O3 adsorbed on dried amorphous SiO2, with strained, exposed Si and 1.4 free OH per nm², coverage 0.69 per nm², intact by rev-vdW-DF2//r2SCAN+rVV10 (remark: the same calculation in r2SCAN+rVV10 missed its lab check; one small patch, and a learned potential made the glass; the surface is metastable, as it has a lower form) => adsorption energy (negative if bound) -0.62 eV
GaMe3 adsorbed on β-Si3N4(0001) with 6.0 NH2 and 6.0 NH per nm², undissociated, 0.67 molecules/nm² by HSE06-D3//r2SCAN+rVV10 (remark: not checked against measurements) => adsorption energy (negative if bound) -1.14 eV
Pt(MeCp)Me3 adsorbed on amorphous Al2O3 with 7.2 F per nm², undissociated, 0.90 molecules/nm² by RPBE-D3//r2SCAN+rVV10 (remark: not checked against measurements; one small patch, and a learned potential made the glass; the surface is metastable, as it has a lower form) => adsorption energy (negative if bound) -1.08 eV
cyclo[C(CCH)CHCHCHCHCH] adsorbed on Mo(110) precovered with 10.7 O per nm², periodic surface cell of 1.12 square nanometres by RPBE//rev-vdW-DF2 (remark: the same calculation in rev-vdW-DF2 missed its lab check on clean surfaces; the layer rearranges into a higher form than its reference, and a lower one may exist; the layer has a lower arrangement that the search missed) => adsorption energy E_ads (negative = bound) -1.83 eV, change in E_ads with respect to the pristine surface (positive = less strongly bound) 1.68 eV
H2/Si(100)-(2×1)-Cl (one Cl bonded to each dimer atom), undissociated, 0.85 molecules/nm² by RPBE-D3//r2SCAN+rVV10 (remark: not checked against measurements) => adsorption energy (negative if bound) -0.06 eV
Cl2 adsorbed on Ru(0001) precovered with 1 ML H in fcc hollows, undissociated, 0.99 molecules/nm² by r2SCAN+rVV10 (remark: not checked against measurements; at best metastable, as a reacted form is lower in r2SCAN+rVV10) => adsorption energy (negative if bound) -0.31 eV
aniline adsorbed on bare monoclinic HfO2(-111), undissociated, 0.76 molecules/nm² by RPA@PBEsol//r2SCAN+rVV10 (remark: not checked against measurements) => adsorption energy (negative if bound) -1.64 eV